DFT results

According to GGA-PBEsol, BaTiS2O (P4/mmm) (remark: doubtful: the cell and its end members may not have kept one structure) has a mixing energy relative to BaTiO3 and BaTiS3 in the Pm-3m structure of 46.87 meV per atom.